Simulation summary

crystal & case & theory & result \\
\hline
gaseous SbOF3⁻ & doublet, anion of: trifluorooxoantimony & ωB97X-D3(BJ) & Sb Hirshfeld charge 0.52 e; O Hirshfeld charge -0.52 e; least positive Hirshfeld partial charge among the fluorine atoms -0.35 e; highest net charge on an individual fluorine atom from Hirshfeld population analysis -0.30 e; integrated spin density on the Sb atom (Hirshfeld partitioning) 0.42; integrated spin density on the O atom (Hirshfeld partitioning) 0.29 \\
gaseous SbO2Br⁻ & doublet, anion of: bromodioxoantimony & ωB97X-D3(BJ) & Sb Hirshfeld charge 0.38 e; Hirshfeld (stockholder) charge of each O atom -0.51 e; Br Hirshfeld charge -0.35 e; integrated spin density on the Sb atom (Hirshfeld partitioning) 0.30; Hirshfeld atomic spin population of each O 0.30; integrated spin density on the Br atom (Hirshfeld partitioning) 0.09 \\
gaseous Sb(SH)3 & name: tris(sulfanyl)antimony & ωB97X-D3(BJ) & Sb Hirshfeld charge 0.32 e; least positive Hirshfeld charge on one sulfanyl ligand -0.12 e; most positive Hirshfeld charge on one sulfanyl ligand -0.10 e \\
gaseous SbOBr3 & name: tribromooxoantimony & ωB97X-D3(BJ) & Sb Hirshfeld charge 0.57 e; O Hirshfeld charge -0.42 e; Hirshfeld (stockholder) charge of each Br atom -0.05 e \\
gaseous SbEtCl2 & name: dichloro(ethyl)antimony & ωB97X-D3(BJ) & Sb Hirshfeld charge 0.43 e; ethyl group Hirshfeld charge q(Et) -0.07 e; Hirshfeld (stockholder) charge of each Cl atom -0.18 e \\
gaseous SbF2Br & name: bromodifluoroantimony & ωB97X-D3(BJ) & Sb Hirshfeld charge 0.63 e; Hirshfeld (stockholder) charge of each F atom -0.25 e; Br Hirshfeld charge -0.13 e \\
gaseous SbClBr⁺ & singlet, cation of: bromochloroantimony & ωB97X-D3(BJ) & Sb Hirshfeld charge 0.85 e; Cl Hirshfeld charge 0.03 e; Br Hirshfeld charge 0.12 e \\